[MS2] SiGe₂N₄ [#74] (remark: doubtful: it includes the strain energy of another functional's geometry): energy of mixing from Si3N4 and Ge3N4 in the Fd-3m structure = -3.389 meV/atom